Computed values

1. CdHg3S4 [P-43m]: HSE06 formation enthalpy -0.38 eV per atom
2. VW2Se4Te2 [P3m1], -2% biaxial strain parallel to (0001): rVV10 magnetic moment per atom 0.11 μB per atom
3. Ti2TaVGe2 [Immm]: r2SCAN+SOC V/N 15.9 Å³ per atom
4. wolframite-type VInO4 [P2/c], +2.4% biaxial strain parallel to (001): HLE17 harmonic average of the effective mass of holes over crystal directions 1.557 m_e